Simulation summary

Within DFT (PBE), YFe2B2 (I4/mmm) (-1.5% biaxial strain in the (100) plane) is found to have a net magnetization of 0.26 μB/atom.

K4PdPt (R-3m) was studied in DFT (PBEsol), where its ΔEf equals 0.17 eV/atom.

N8Si3Zr3 (P-6) (same cell size and shape as Ge3Si3N8) was studied in DFT (PBEsol), where its lowest Γ-point phonon frequency excluding acoustic modes (imaginary reported as negative) equals -442.7 cm-1.

Within HSE06 hybrid DFT, Na2NbO6Ta (R3) is found to have a computed direct gap Eg,dir of 4.088 eV.